Computed values

monoclinic Li3NaO4 [#8] | PBEsol+D3 (remark: doubtful: the cell and its end members may not have kept one structure) | mixing enthalpy with respect to C2/m LiO and C2/m NaO: 58.83 meV/atom